{"compound": "O vacancy with one H inside, in amorphous InGaSnZnO of composition In:Ga:Sn:Zn = 2:1:1:2", "system": "site-averaged, EF at the CBM, relative to ½O2 and ½H2", "method": "r²SCAN", "remark": "a learned potential made the glass; not checked against measurements", "formation energy (charge +1) [eV]": 2.98}
{"compound": "wurtzite GaN", "system": "Sc–vacancy complex (Sc_Ga–V_N), most stable geometry for each charge state", "method": "HSE06", "remark": "the spin is unsure; not checked against measurements", "transition level above valence band (0/-1) [eV]": 3.12, "pressure coefficient of the transition level's height above the valence band (0/-1) [meV/GPa]": 7, "pressure coefficient of the transition level's depth below the conduction band (0/-1) [meV/GPa]": 31}
{"compound": "Ga1 P1", "space_group": "F-43m", "system": "interstitial Li at the Ga core of the perfect 60° dislocation, Burgers vector 1/2⟨110⟩, line along ⟨110⟩, glide plane (111), core structure: glide set, with a 5/7 ring and a single period, one defect per 15.4 Å of line", "method": "HSE06 on r2SCAN geometries", "remark": "the same calculation in r2SCAN missed its lab check in Si; the core shifts or is rebuilt, so it depends on the defects' spacing; includes the potential of a charged line, which depends on the cell", "binding energy to the dislocation (positive if they attract, Fermi level at mid-gap, charge -1 at the core and +1 in the bulk) [eV]": 0.08, "binding energy to the dislocation (positive if they attract, charge +1) [eV]": -0.01}
{"compound": "GaSb", "space_group": "F-43m", "system": "Te on Sb's site at the Ga core of the 30° Shockley partial, Burgers vector 1/6⟨112⟩, line along ⟨110⟩, glide plane (111), core structure: glide set, with its core atoms paired along the line, one defect per 17.3 Å of line", "method": "r²SCAN", "remark": "this method missed its lab check in Si; includes the potential of a charged line, which depends on the cell", "binding energy to the dislocation (positive if they attract, charge +1) [eV]": 0.30}
{"compound": "bare Ru(0001)", "system": "band of the Si-H stretch of SiH bonded to three Ru (one mode per cell) at the reacting site before the step SiH2* → SiH* + H* (earlier: SiH4 dissociates at its bond to H, then the fragment gives H to the face), 1.0 nm² cell", "method": "rev-vdW-DF2", "remark": "not checked against measurements; one H had left the Si atom beforehand, which the equation doesn't show", "infrared intensity (per cell, field normal to the surface) [km/mol]": 39}
{"compound": "amorphous InGaO_x (In/Ga = 1/5)", "system": "In atom (bonded to 6 O; 3.49 Å from the defect) at an O vacancy (charge 0; the missing O was bonded to 3 Ga; nearest metals Ga at 1.5 Å, Ga at 2.0 Å, Ga at 2.1 Å, In at 3.5 Å and Ga at 3.7 Å)", "method": "r²SCAN", "remark": "such values missed their lab check, which had only other elements; a learned potential made the glass", "quadrupole coupling C_Q of ¹¹⁵In [MHz]": 116, "field-gradient asymmetry η": 0.36}
{"compound": "exchange reaction WOF4(g) + SiCl4(g) → WOClF3(g) + SiCl3F(g)", "method": "PW6B95-D3(BJ)//ωB97X-D3(BJ)", "remark": "not checked against measurements; part of the path wasn't followed, so the barrier may be higher", "transition-state enthalpy at 298 K (relative to the separated reactants, singlet path) [kJ/mol]": 65.9}
{"compound": "H/Si(110) at a coverage of one H on every top-layer Si atom", "system": "etch step (*Si)Si(OH)3 + H2O(g) → *SiH + Si(OH)4(g) (H2O breaking the last Si-Si back bond; once the site has reacted with 2 H2O), cell area 1.25 nm²", "method": "r2SCAN+rVV10", "change in the cell's outward dipole (at the transition state, from the surface before the step) [e Å]": 0.09, "Hirshfeld charge of the reacting O atom (at the transition state) [e]": -0.13, "Hirshfeld charge of the reacting H atom (at the transition state) [e]": 0.13}
{"compound": "amorphous InGaO_x (In/Ga = 2/1)", "system": "O atom (neighbours Ga at 1.84 Å (which has 5 O), In at 2.09 Å (4 O), In at 2.17 Å (5 O); 2.44 Å from the defect) at an O vacancy holding two H (charge 0; as two H on metals; the missing O was bonded to 2 In and 1 Ga; nearest metals Ga at 1.9 Å, In at 2.0 Å, In at 2.1 Å, In at 3.4 Å and In at 3.8 Å)", "method": "r²SCAN", "remark": "not checked against measurements; a learned potential made the glass; the structure isn't a minimum in HSE06; includes a lasting rearrangement of the glass; with the core hole its sign may differ", "initial-state O 1s binding-energy shift (relative to its element's mean in the defect-free film) [eV]": -0.21, "initial-state O 1s binding-energy shift (relative to the same atom without the defect) [eV]": -0.78}
{"compound": "P63mc 4H-SiC with 6.25% Tl occupancy of the C sublattice (3.0×10²¹ cm⁻³)", "system": "periodically repeated neutral dopants, h site coordinated by 4 Si, r2SCAN lattice constants of the pristine host, site symmetry 3m, no SOC", "method": "LAK on r2SCAN geometries", "remark": "not checked against measurements; the structure may be peculiar to so small a cell; another form is close in energy, and other methods may prefer it", "computed mean energy of the third-lowest impurity band in the gap (above the valence band edge) [eV]": 2.72, "computed bottom of the third-lowest impurity band in the gap (above the valence band edge) [eV]": 2.25, "computed top of the third-lowest impurity band in the gap (above the valence band edge) [eV]": 3.44, "filling of the third-lowest impurity band in the gap [%]": 55, "share on Tl of the third-lowest impurity band in the gap [%]": 30, "share on Tl's neighbors of the third-lowest impurity band in the gap [%]": 26}
{"compound": "clean (100) facet of MgO", "system": "ordered monolayer of the phosphonic acid C4H11O3P (R-PO(OH)2 → RPO3H* + H*, R = butyl, H* on a surface anion)", "method": "r2SCAN+rVV10 on rev-vdW-DF2 geometries", "remark": "not checked against measurements; a small difference, which magnifies errors; at one density or more, protons moved, so the layer isn't quite the equation's product; at one density or more, the molecules pull a cation off the surface, and may etch it", "reaction energy per added molecule (on going from 3.79 to 4.55 per nm², negative if favourable) [eV]": -5.0}
{"compound": "breakdown of CH3C(C)CH already adsorbed on Al/Ru-terminated RuAl(110) into CH3CC* and CH*", "method": "optB88-vdW//rev-vdW-DF2", "remark": "not checked against measurements", "reaction energy (each species adsorbed separately) [eV]": -0.32}
{"compound": "gaseous Ta(O)Me", "system": "name: methyloxotantalum", "method": "G0W0@ωB97X-D3(BJ)//ωB97X-D3(BJ)", "remark": "not checked against measurements; spin-contaminated", "binding energy of occupied level 7 (counted from the highest, with levels of like energy grouped) [eV]": 27.2}
{"compound": "short-circuited SrVO3(001)/ZrO2(001)/SrVO3(001) capacitor with a polar Pca2_1 film and SrO-terminated electrodes", "system": "8 cation monolayers, strained cubic perovskite SrVO3 fitted to the film, sharp single-domain model, polarization zero in cubic fluorite", "method": "PBEsol on r2SCAN+rVV10 geometries", "remark": "not checked against measurements; the electrode is strained by up to 6.3%; sensitive to spin", "out-of-plane electric field in the film (negative if it opposes the polarization) [MV/cm]": 3.3}
{"compound": "a-In–Ga–Zn–O with cation ratio In:Ga:Zn = 1:3:2", "system": "16 non-hydroxyl O atoms (those within 4 Å of the defect) at interstitial H (charge +1; as a hydroxyl; nearest metals Ga at 2.4 Å, Ga at 2.5 Å, Ga at 2.5 Å, Zn at 2.6 Å and In at 3.1 Å)", "method": "r²SCAN", "remark": "not checked against measurements; a learned potential made the glass; without the cell's charged background, about 0.2 eV higher per unit of positive charge", "mean initial-state O 1s binding-energy shift (relative to the same atoms without the defect) [eV]": 0.26}
{"compound": "bulk CdF2", "space_group": "Fm-3m", "system": "etch reaction CdF2(s) + 2 CH3OH(g) → Cd(OCH3)2(g) + 2 HF(g)", "method": "RPBE//r2SCAN+rVV10", "remark": "only r2SCAN+rVV10 has a lab check's verdict", "overall reaction energy per atom removed [eV]": 2.39}
{"compound": "Zn in place of one Ta atom 0.6 Å below the N-terminated ε-TaN(10-11) surface", "method": "r2SCAN+rVV10 on rescaled rev-vdW-DF2 geometries", "remark": "the same calculation in rev-vdW-DF2 missed its lab check on pure metals", "substitution energy (Zn taken from solid Zn, Ta returned to solid Ta) [eV]": 1.76, "segregation energy (from the like site 3.7 Å deep, negative if this site is favored) [eV]": -2.20}
{"compound": "C1 Ta1", "space_group": "Fm-3m", "system": "free-standing 1.16 nm thick (111) film, 9 atomic layers thick, Ta-terminated top and bottom, current in the [1-21] direction at 300 K", "method": "RPBE on rescaled r2SCAN geometries", "remark": "not checked against measurements", "ballistic conductance per width [G₀/nm]": 6.21, "ballistic conductance per cross-sectional area [×10¹⁵ S/m²]": 0.412, "ratio to the bulk's ballistic conductance per area": 0.377, "ratio to the bulk's conductivity (at the same constant relaxation time)": 0.164}
{"compound": "aqueous-phase [Si(C9H6NO)(OH)4]−", "system": "trigonal bipyramidal, singlet, ligand bound by 1 phenolic O; ligand, in any protonation state: 8-hydroxyquinolinate", "method": "B3LYP-D4/C-PCM with no outer waters", "highest harmonic wavenumber [cm-1]": 3826}
{"compound": "InGaZnO4 (amorphous, quench rate = 3 K/ps)", "system": "In atom (bonded to 6 O; 3.79 Å from the defect) at an O vacancy holding one H (charge -1; as H on metal; the missing O was bonded to 3 Ga; nearest metals Ga at 1.7 Å, Ga at 2.0 Å, Ga at 2.2 Å, Ga at 3.0 Å and Zn at 3.3 Å)", "method": "r²SCAN", "remark": "such values missed their lab check, which had only other elements; a learned potential made the glass; metals trap two of the electrons, and in HSE06 such forms are almost never as stable as charge +1", "quadrupole coupling C_Q of ¹¹⁵In [MHz]": 211, "field-gradient asymmetry η": 0.34}
{"compound": "cyclopentadienyl adsorbates on iridium (100)", "system": "supercell area of 1.86 nm²", "method": "RPBE//rev-vdW-DF2", "remark": "not checked against measurements", "mean formation energy per adsorbate (0.5 per nm², against CH4(g) and H2(g)) [eV]": 4.77, "mean formation energy per adsorbate (1.1 per nm², against CH4(g) and H2(g)) [eV]": 4.83, "mean formation energy per adsorbate (1.6 per nm², against CH4(g) and H2(g)) [eV]": 4.90, "mean formation energy per adsorbate (2.1 per nm², against CH4(g) and H2(g)) [eV]": 4.97, "mean formation energy per adsorbate (2.7 per nm², against CH4(g) and H2(g)) [eV]": 5.06, "mean formation energy per adsorbate (3.2 per nm², against CH4(g) and H2(g)) [eV]": 5.66}
{"compound": "hydroxylated m-ZrO2 (001) surface, bridging OH density 7.5 nm⁻², following replacement of 1.9 OH nm⁻² by Cl", "system": "reaction OH(surface) + HCl(g) → Cl(surface) + H2O(g), 1.07 nm² supercell", "method": "r2SCAN+rVV10", "remark": "not checked against measurements", "mean reaction energy (from zero up to this coverage) [eV]": 0.00, "mean reaction energy (from 0.9 per nm² up to this coverage) [eV]": 0.00}
{"compound": "amorphous In-Ga-Zn oxide (In:Ga:Zn = 2:3:1)", "system": "O atom (bonded to 2 In and 2 Zn at 1.90 to 2.23 Å), defect-free, quenched sample 6", "method": "HSE06 on r2SCAN geometries", "remark": "such values missed their lab check; a learned potential made the glass", "quadrupole coupling C_Q of ¹⁷O [MHz]": -1.86}
{"compound": "rhombohedral InGaZnO4 (R3m) with Mn substituting for 11.1% of the Ga (1.4×10²¹ dopants per cm³)", "system": "crystalline, separate Ga and Zn layers, periodic dopants (q = 0), undoped r2SCAN cell, w/o SOC", "method": "LAK on r2SCAN geometries", "remark": "not checked against measurements; the valence band edge is ill-defined", "mean energy of the minority-spin Mn d level in the conduction band (above the valence band edge) [eV]": 4.29, "bottom of the minority-spin Mn d level in the conduction band (above the valence band edge) [eV]": 3.97, "top of the minority-spin Mn d level in the conduction band (above the valence band edge) [eV]": 5.50, "filling of the minority-spin Mn d level in the conduction band [%]": 0.0, "share on Mn of the minority-spin Mn d level in the conduction band [%]": 75}
{"compound": "dissociation step C2(a) → 2 C(a) on Ni2Al3(10-11) with an outermost Al layer", "method": "rev-vdW-DF2", "remark": "the saddle has no imaginary mode on a rigid slab; a much lower path may exist", "C-C distance in the transition state (breaking bond) [Å]": 2.25, "net Bader charge on the adsorbate in the transition state [e]": -4.53, "zero-point correction to the forward barrier [eV]": -0.04}
{"compound": "amorphous GaZnO_x (Ga/Zn = 2/1)", "system": "O atom (bonded to 2 Ga and 1 Zn at 1.82 to 1.95 Å), pristine, quenched model 5", "method": "r²SCAN", "remark": "such values missed their lab check; a learned potential made the glass", "quadrupole coupling C_Q of ¹⁷O [MHz]": 5.27, "field-gradient asymmetry η": 0.70}
{"compound": "Q³ α-cristobalite SiO2(101) surface (4.9 SiOH nm⁻²)", "system": "band of the wag of CH2 bonded to C and N (mixed with the twist of CH2 bonded to C and N; 2 modes per cell) at the reacting site after the step O-SiMe3* + SiH2(NEt2)2 → O-SiH2(NEt2)* + SiMe3(NEt2) (earlier: SiMe3(NMe2) binds at O-H and loses NMe2 as HNMe2), 1.6 nm² surface cell", "method": "r2SCAN+rVV10", "remark": "not checked against measurements; the product may have lower forms", "infrared intensity (per cell, field normal to the surface) [km/mol]": 3.6}
{"compound": "bare Ni(111)", "system": "ordered monolayer of the phosphonic acid C8H19O3P (R-PO(OH)2 → RPO3* + H2, R = octyl), 3.21 molecules per nm², 1 per cell", "method": "rev-vdW-DF2", "remark": "this kind of calculation missed its lab check", "monolayer thickness (from the uncoated surface's top atom to the molecules', not counting H) [Å]": 8.5}
{"compound": "amorphous GaZnO_x (Ga/Zn = 1/5)", "system": "O atom (neighbours Ga at 1.91 Å (which has 4 O), Zn at 1.92 Å (4 O), Zn at 1.97 Å (3 O), Zn at 2.06 Å (3 O); 2.77 Å from the defect) at an O vacancy (charge 0; the missing O was bonded to 4 Zn; nearest metals Zn at 1.6 Å, Zn at 1.7 Å, Zn at 1.7 Å, Zn at 1.9 Å and Zn at 3.7 Å), broadening = 1 eV, energy calibrated to expt. ZnO peak", "method": "LAK with a full core hole on r2SCAN geometries", "remark": "such values missed their lab check; a learned potential made the glass", "onset of the O K-edge absorption (where the cross-section reaches 0.25 Mb) [eV]": 531.90, "centroid of the O K-edge absorption (over 528 to 548 eV) [eV]": 538.96, "peak energy of the O K-edge absorption (1st of 2 peaks) [eV]": 537.2, "peak energy of the O K-edge absorption (2nd of 2 peaks) [eV]": 546.2}
{"compound": "monoclinic HfO2", "system": "F–Sc complex (F_O–Sc_Hf), most stable geometry for each charge state", "method": "HSE06", "remark": "the supercell may bias an open shell's anisotropy; not checked against measurements", "transition level above the valence band top at a hydrostatic volume change of -1.5% (0/-1) [eV]": 5.724, "transition level above the valence band top at a hydrostatic volume change of +1.5% (0/-1) [eV]": 5.634, "transition level above the valence band top at -2% biaxial strain in the (001) plane (0/-1) [eV]": 5.785, "transition level above the valence band top at +2% biaxial strain in the (001) plane (0/-1) [eV]": 5.576, "transition level above the valence band top at -1% strain under uniaxial stress along [100] (0/-1) [eV]": 5.732, "transition level above the valence band top at +1% strain under uniaxial stress along [100] (0/-1) [eV]": 5.609}
{"compound": "Hf1 O4 Si1", "space_group": "I4_1/amd", "system": "Ni substituting for Hf (Ni_Hf)", "method": "DD-RSH-CAM", "remark": "less sure for a partly filled d or f shell; a charge may not be stable; this method missed its lab check", "transition level above valence band (-2/-3) [eV]": 8.72, "transition level below conduction band (-2/-3) [eV]": 0.17}
{"compound": "hexagonal La2O3", "space_group": "P-3m1", "system": "Si on La's site next to a vacancy of O, charge +2, spin 1/2, on the O site with 6 La at a mean 2.73 Å, about Cs symmetry, nucleus: La with 6 O at 2.32 to 2.70 Å, 4.14 Å from the atom with the most spin, mean of 2 alike", "method": "HSE06", "remark": "the isotropic part lacks core polarization", "isotropic ¹³⁹La hyperfine coupling a [MHz]": 107, "axial ¹³⁹La hyperfine coupling b (A∥ = a + 2b) [MHz]": 15.7}